First-principles data

[r2SCAN+rVV10] amorphous Ge–Te–Se (31 at.% Ge, 48 at.% Te and 21 at.% Se) (remark: a learned potential made the glass): harmonic heat capacity (100 K) = 0.187 J/(g K), harmonic heat capacity (150 K) = 0.215 J/(g K), harmonic heat capacity (200 K) = 0.228 J/(g K), harmonic heat capacity (250 K) = 0.235 J/(g K), harmonic heat capacity (300 K) = 0.239 J/(g K), harmonic heat capacity (400 K) = 0.243 J/(g K)
[r2SCAN meta-GGA] amorphous InGaZnO (atomic ratio In:Ga:Zn:O = 14.3:14.3:14.3:57.1), C_O, arithmetic mean over sites (remark: the same calculation in HSE06 failed its lab check; a learned potential made the glass): transition level above valence band (+2/+1) = 1.75 eV, transition level above valence band (+1/0) = 1.77 eV, transition level above valence band (0/-1) = 1.90 eV, transition level above valence band (-1/-2) = 1.88 eV, transition level above valence band (+2/0) = 1.74 eV, transition level above valence band (+1/-1) = 1.92 eV